{"formula": "gaseous PCl2(hmds)⁻", "case": "doublet, anion of: (bis(trimethylsilyl)amino)dichlorophosphine", "xc": "ωB97X-D3(BJ)", "net atomic charge of phosphorus in the Hirshfeld scheme [e]": 0.18, "Hirshfeld atomic charge of each Cl [e]": -0.41, "Hirshfeld fragment charge, hmds [e]": -0.36, "Hirshfeld spin on P": 0.73, "Hirshfeld ρs per Cl atom": 0.04, "Hirshfeld spin population on the bis(trimethylsilyl)amido ligand": 0.18}
{"formula": "gaseous P(SMe)3⁻", "case": "doublet, anion of: tris(methanethiolato)phosphine", "xc": "ωB97X-D3(BJ)", "net atomic charge of phosphorus in the Hirshfeld scheme [e]": -0.10, "least positive Hirshfeld charge on one methanethiolato ligand [e]": -0.46, "most positive Hirshfeld charge on one methanethiolato ligand [e]": -0.22, "Hirshfeld spin on P": 0.43, "lowest Hirshfeld spin population on one methanethiolato ligand": 0.08, "highest Hirshfeld spin population on one methanethiolato ligand": 0.40}